Computed values

HSE06 gives the point defect Nb<sub>i</sub> in Si (elemental silicon) (charge +1, spin 1, about C3v symmetry, nucleus: Nb with 10 Si at 2.44 to 2.81 Å, part of the defect and with the most spin) (remark: transition-metal guests' couplings missed their lab check; sensitive to the k-mesh; much of the isotropic part may be the PAW potential's error; the PAW potential put a test molecule's isotropic part far off; the orbital term is left out, and may be large) a principal component of A(⁹³Nb) with the smallest absolute value of -53.5 MHz, an intermediate-magnitude ⁹³Nb A-tensor eigenvalue of -53.5 MHz, a ⁹³Nb HFC principal value (largest in magnitude) of -109 MHz and a core contribution to the ⁹³Nb Fermi contact term of -18.6 MHz.